Calculated properties

We ran r²SCAN with semicore states on a Zn atom (bonded to 4 O at 1.93 to 2.00 Å) in a-InGaZnO₄ at a low density of 5.24 g/cm³ (pristine, quenched model 2) (remark: such values missed their lab check; a learned potential made the glass) and found that its quadrupole coupling C_Q of ⁶⁷Zn is 26.1 MHz.

When Ru(0001) surface alloy with 25 at.% Cu in the outermost layer is calculated with PBEsol (remark: the added element's arrangement is assumed), the work function is 5.04 eV.